Calculated properties

Crystal, Symmetry, Case, Functional, Surface energy σ [J m-2]
Co2Pt5Ni3(100) surface, C2/m, 12.2-Å-thick slab, EAM (force field), 2.72